Simulation summary

compound  symmetry  system  experimental value  theory  remark  result
monoclinic Pb6S5Se (100)  C2/m  film 12.8 angstroms in thickness  -  DFT-PBE  -  surface formation energy 0.27 J/m2
monoclinic ordered Ta0.25Nb0.75As0.25P0.75  Cm  -  -  PET-OMat-S (machine-learned potential)  -  formation enthalpy -0.88 eV/atom
monoclinic Sc2GeHfO7 (010)  Cm  film 8.8 angstroms in thickness  -  HSEsol  -  ionization energy 7.89 eV
rhombohedral ordered Ga0.5Sc0.5N (11-20)  R3m  film 9.9 angstroms in thickness  -  DFT-PBE  doubtful: it includes the strain energy of another functional's geometry  surface formation energy 1.30 J/m2
CuAl  P-6m2  Li substituting for Cu, 1 in 18  -  DFT-PBE  -  density of states within about 0.4 eV of the Fermi energy 0.269 states/eV per atom
rock-salt ScN  Fm-3m  neutral point defect Vac(Sc), supercell of 32 atoms, under nitrogen-rich conditions  -  optB88-vdW  doubtful: it includes the strain energy of another functional's geometry  E_form 4.64 eV
rhombohedral ordered AlP0.5As0.5  R3m  -  -  DFT (r2SCAN)  -  electron effective mass m* 0.32 m_e
anatase TiO2  I41/amd  (110) surface, 6.7 Å film  TiO2 (anatase, I41/amd): ionisation energy = 7.3 eV (valence band maximum relative to vacuum)  r2SCAN+rVV10  -  ionization energy 6.78 eV
In3PAs2  Imm2  (010) surface, 19.0 Å film  -  DFT (r2SCAN)  -  ionization energy 5.15 eV
monoclinic LaCu2InO4 (010)  C2/m  film 5.5 angstroms in thickness  -  DFT (r2SCAN)  -  surface formation energy 0.81 J/m2
A15 Mo3Al  Pm-3n  neutral Mo vacancy, 32-atom cell  -  DFT-PBE  -  density of states within about 0.4 eV of the Fermi energy 0.580 states/eV per atom
monoclinic ordered Al0.5In0.5P0.5As0.5  Pm  -  -  DFT-PBEsol  -  ρ 4.281 g/cm^3; average nearest-neighbour interatomic distance 2.445 Å; lattice parameter a 5.764 Å; b 4.081 Å; lattice constant c 8.169 Å; lattice parameter β (conventional cell) 90.00 deg
Ga5AsSb4  Imm2  (100) surface, 8.7 Å film  -  DFT-PBE  -  average nearest-neighbour interatomic distance 2.601 Å; film thickness (nucleus to nucleus) 7.192 Å; shortest interatomic distance 2.473 Å
tetragonal TaRu2Al  P4/mmm  point defect Zn(Al), 1 in every 8 substituted  -  DFT (r2SCAN)  doubtful: it includes the strain energy of another functional's geometry  energy of substitution 1.01 eV
monoclinic In2GaAlAsN3  Pm  -  -  DFT-PBE  -  mean shortest distance from N to any other atom 1.948 Å; mean shortest distance from As to any other atom 2.396 Å
trigonal NbSeTe  P-3m1  free-standing 2D crystal, 2-layer-thick film  -  rev-vdW-DF2  -  WF 4.44 eV